First-principles data

Formula & Case & Functional & Remark & Result \\
\hline
wurtzite GaN with 16.7% Gd on the cation sublattice & (0001) film, biaxial strain ε = +3%, one quasi-random cation arrangement in a Ga$_{40}$Gd$_{8}$N$_{48}$ cell & HSE06 on r²SCAN+rVV10 geometries & this method missed its lab check; 4f levels left out & calculated electronic band gap (counting any defect levels) 2.6 eV \\
wurtzite AlN alloyed with Sr and Hf at 25% and 25% of the cation sites, respectively & no applied stress, one SQS realization with cell contents Al$_{24}$Sr$_{12}$Hf$_{12}$N$_{48}$ & r²SCAN+rVV10 & not checked against measurements & cell length a 3.451 Å; c 5.259 Å \\
a-InGaZnO$_{4}$ at a low density of 4.75 g/cm³ & O atom (neighbours Ga at 1.92 Å (which has 3 O), Zn at 2.09 Å (4 O), In at 2.22 Å (4 O), In at 2.25 Å (5 O); 2.49 Å from the defect) at an O vacancy holding one H (charge +1; as H on metal; the missing O was bonded to 2 In and 1 Ga; nearest metals Ga at 1.7 Å, In at 2.0 Å, In at 2.4 Å, Ga at 3.3 Å and Zn at 3.8 Å) & LAK on r²SCAN geometries & such values missed their lab check; a learned potential made the glass & ¹⁷O quadrupole coupling constant (C_Q) 2.95 MHz; EFG asymmetry parameter η 0.61 \\
gaseous MoFCl2 & name: dichlorofluoromolybdenum & ωB97M-V without VV10//ωB97X-D3(BJ) & not checked against measurements & mean electronic polarisability at zero frequency 9.93 Å³ \\